Calculations on ordered Sn0.25Si0.75 (P-4m2) (on the lattice of GeSi3) with GGA-PBEsol yield a shear modulus (Hill average) of 41.94 GPa, a Young's modulus (Hill average) of 112.3 GPa, an elastic constant C11 of 184.3 GPa, an elastic constant C12 of 71.80 GPa, an elastic constant C13 of 95.39 GPa and an elastic constant C33 of 154.8 GPa.

With PET-OMAD-S (machine-learned potential), we obtain for wurtzite CdTe a shear modulus (Hill average) of 13.04 GPa, a Young's modulus (Hill average) of 35.33 GPa, an elastic constant C11 of 57.93 GPa, an elastic constant C12 of 33.95 GPa, an elastic constant C13 of 27.89 GPa and an elastic constant C33 of 68.59 GPa. Experimentally, CdTe (F-43m) has a shear modulus of 14.2 GPa. Experimentally, CdTe (zincblende, F-43m) has a Young's modulus of 37 GPa.